First-principles data

An O atom (bonded to 1 In, 1 Ga and 1 Zn; 3.38 Å from the defect) at interstitial H (charge -1; as a hydroxyl; nearest metals Ga at 2.3 Å, Zn at 2.4 Å, In at 2.6 Å, Zn at 2.9 Å and In at 3.0 Å) in amorphous InGaZnO4 of low density (4.75 g/cm³) was studied in HSE06 on r²SCAN geometries (remark: such values missed their lab check; a learned potential made the glass; metals trap two of the electrons, and in HSE06 such forms are almost never as stable as charge +1), where its quadrupole coupling C_Q of ¹⁷O equals 6.03 MHz.